Compound & Symmetry & Functional & a [angstrom] & Lattice constant c [angstrom] \\
\hline
Ta$_2$Eu$_4$O$_9$ & P-3m1 & PBE+U & 5.823 & 8.014 \\